Simulation summary

| Compound | System | Method | IAO charge on Pb [e] | Summed intrinsic-atomic-orbital charge over the catecholate ligand [e] | Average intrinsic atomic orbital (IAO) charge per coordinated water molecule [e] | IAO charge on the most positive H [e] |
|---|---|---|---|---|---|---|
| [Pb(C<sub>6</sub>H<sub>5</sub>O<sub>2</sub>)(H<sub>2</sub>O)<sub>2</sub>]⁺ cation in water | distorted seesaw, singlet, ligand bound by 1 phenolic O and 1 phenolic OH, protonated at coordinated phenolic O; ligand, in any protonation state: catecholate | ωB97M-V/SMD//B3LYP-D4 with no outer waters | 1.35 | -0.60 | 0.13 | 0.430 |